* zincblende Ge0.5Si0.5, Fe interstitial, ordered model, neutral, 2 unpaired electrons: HSE06 (partly with r2SCAN force constants) + T-matrix (remark: not checked against measurements; leaves out scattering by the defect's spin or reorientation; from a small supercell, whose images affect the defect strongly; the real, disordered material conducts heat much less well) lowest phonon scattering resonance frequency (sharp or broad) from phase-shift analysis 4.7 THz
* 4H-SiC (P63mc), Ba on C's site, 4H polytype, hexagonal (h) C site, charge +2, 2 unpaired electrons: r2SCAN + T-matrix (remark: not checked against measurements; the defect's scattering is probably a little low; a charged defect's resonance can depend on the cell's size; leaves out scattering by the defect's spin or reorientation) lowest phonon scattering resonance frequency (sharp or broad) from phase-shift analysis 2.8 THz